Formula & Case & Theory & Remark & Oxygen-17 quadrupolar coupling C_Q [MHz] \\
\hline
low-density amorphous InGaZnO4 (5.53 g/cm³) & O atom (bonded to 2 In and 1 Zn; 2.84 Å from the defect) at an O vacancy holding one H (charge +1; as H on metal; the missing O was bonded to 1 In, 1 Ga and 2 Zn; nearest metals Ga at 1.9 Å, Zn at 2.0 Å, In at 2.3 Å, Zn at 2.6 Å and Ga at 3.5 Å) & LAK on r2SCAN geometries & such values missed their lab check; a learned potential made the glass & 4.79 \\